When the (11-20) surface of MgTiN2 (R-3m) (7.5 Å film) is calculated with HISS, the calculated band gap is 2.12 eV.